monoclinic ordered Sc0.75In0.25N (No. 15) was studied in rev-vdW-DF2, where its calculated direct band gap equals 1.127 eV.

cubic Fr2AgBr6 (No. 225) was studied in PET-MAD-S 1.6 (machine-learned potential), where its B_0 equals 21 GPa.

Within HSE, rhombohedral W4C3 (No. 166) is found to have an atomic volume of 11.2 Å³ per atom.

Within HSE, cubic WMg6 (No. 225) is found to have an atomic volume of 21.7 Å³ per atom.

monoclinic ScAg2AsS4 (No. 10) was studied in PET-MAD-S 1.6+D3(BJ) (machine-learned potential), where its lowest Γ-point phonon frequency excluding acoustic modes (imaginary reported as negative) equals -102.4 cm-1.

Within r2SCAN+D3(BJ), orthorhombic SbNS2Cl6 (No. 71) (under 4 GPa pressure) is found to have a calculated direct band gap of 1.458 eV.

Within r²SCAN, tetragonal Ba2LiAg3In4 (No. 115) is found to have a spectral reflectance at 589 nm of 63.79 %, an optical constant n at 589 nm of 1.699, a 589 nm extinction coefficient of 3.389, an optical constant n at 193 nm of 0.826 and a 193 nm extinction coefficient of 1.576.

trigonal TiCo2As2 (No. 164) (under uniaxial strain of +1.5% in the [1-100] direction, other dimensions fixed) was studied in r²SCAN, where its calculated band-gap energy equals 0.00 eV.

Within GGA-PBEsol, tetragonal Mg4Se2STe (No. 121) is found to have a CBM effective mass of 0.20 m₀.

Within SevenNet-l3i5 (machine-learned potential), hexagonal Ba2AuCuAs2 (No. 187) (under 6 GPa pressure) is found to have an atomic volume of 24.6 Å³ per atom.

tetragonal NbW2Co4 (No. 107) (in the NbW2Mo4 lattice) was studied in MS-PBEl, where its calculated band-gap energy equals 0.00 eV.

Within PET-MAD-S 1.6 (machine-learned potential), orthorhombic Nb3PbC (No. 63) is found to have a Hill shear modulus of 71.36 GPa, an isotropic Young's modulus in the Voigt–Reuss–Hill (VRH) scheme of 182.3 GPa, a ν_H of 0.277, a v_L (polycrystal) of 4.877 km/s, a transverse sound velocity v_t of the polycrystalline aggregate of 2.707 km/s and a Debye temperature Θ_D from the average sound velocity of 349.2 K.

Within GGA-PBEsol, tetragonal Lu2IrCo (No. 123) is found to have a formation energy per atom of -0.56 eV atom⁻¹.

Within GGA-PBEsol, CaAu2GeS2Se2 (P21212) is found to have an atomic volume of 23.8 Å³ per atom.

tetragonal Pd2NiSn (No. 123) was studied in HSEsol, where its calculated band-gap energy equals 0.00 eV.

tetragonal Ba3SrNi2Bi2O12 (No. 115) was studied in r²SCAN, where its spectral reflectance at 589 nm equals 45.44 %, its optical constant n at 589 nm equals 1.397, its 589 nm extinction coefficient equals 2.121, its optical constant n at 193 nm equals 1.941 and its 193 nm extinction coefficient equals 0.257.

monoclinic PbGe3SSe3 (No. 8) (under uniaxial strain of -2.25% in the [010] direction, other dimensions fixed) was studied in r²SCAN, where its calculated direct band gap equals 0.678 eV.

A two-dimensional (2D) nanosheet of aluminium monoselenide (biaxial strain ε_∥ = +1%) was studied in GGA-PBEsol, where its strain energy equals 1.462 meV per atom and its mean in-plane stress (σ_xx + σ_yy)/2 (negative in compression) equals 0.904 N/m.

Within r²SCAN, cubic UPdCu4 (No. 216) is found to have a ν_H of 0.315, a v_L (polycrystal) of 4.675 km/s, a transverse sound velocity v_t of the polycrystalline aggregate of 2.429 km/s and a Debye temperature Θ_D from the average sound velocity of 334.6 K.

trigonal niobium hemicarbide (No. 164) was studied in rev-vdW-DF2 (remark: doubtful), where its average Fermi velocity equals 2.756 10⁵ m/s.

tetragonal YFe2Sn2 (No. 139) was studied in r²SCAN, where its crystal density equals 7.103 g/cc, its mean NN distance equals 2.741 angstrom, its lattice parameter a equals 4.121 angstrom, its c equals 12.06 angstrom and its mean bond length between the Fe site and its 4 nearest neighbours equals 2.619 angstrom.

monoclinic Cs4PtO4 (No. 12) was studied in BLYP (remark: doubtful: it includes the strain energy of another functional's geometry), where its formation energy per atom equals -1.26 eV atom⁻¹.

Within GGA-PBEsol, ThSi2-type YSi2 (I41/amd) is found to have a density of states N(E) averaged over approximately E_F ± 0.4 eV of 0.428 states/eV per atom.

Within TPSS, RuB2 (Pmmn) is found to have a density of states N(E) averaged over approximately E_F ± 0.2 eV of 0.208 states/eV per atom.

Within WC, orthorhombic Y4Sb3Se (No. 25) is found to have a density of states N(E) averaged over approximately E_F ± 0.2 eV of 0.361 states/eV per atom.

Within DFT-LDA, LiCa2AgCl6 (R3) (at 2 GPa) is found to have a strong-absorption onset (α = 10 μm⁻¹) of 4.787 eV, a spectral reflectance at 589 nm of 11.12 %, an optical constant n at 589 nm of 2.001, a 589 nm extinction coefficient of 0.000, an optical constant n at 193 nm of 2.594 and a 193 nm extinction coefficient of 0.800.

Within PBEsol+D3(BJ), C2H10BN (P21/c) (at 3 GPa) is found to have a CBM effective mass of 0.89 m₀.

C4H9P7 (P21/m) was studied in MS0 (remark: doubtful: it includes the strain energy of another functional's geometry), where its formation energy per atom equals 0.15 eV atom⁻¹.

tetragonal CuFePb (No. 129) was studied in GGA-PBEsol, where its elastic stiffness constant C13 equals 64.55 GPa, its elastic stiffness constant C33 equals 124.3 GPa, its elastic stiffness constant C44 equals 45.80 GPa, its maximum local spin moment equals 2.386 μB, its orbital moment m_orb of the most strongly magnetic element equals 0.061 μB and its ν_H equals 0.329.

Within HSE, Na4TeO5 (I4) is found to have a calculated band-gap energy of 3.49 eV.

In2NiAu3Sn3 (P3m1) was studied in vdW-DF-C09, where its calculated band-gap energy equals 0.00 eV.

Within r²SCAN, cubic IrAl7 (No. 225) is found to have a formation energy per atom of -0.25 eV atom⁻¹.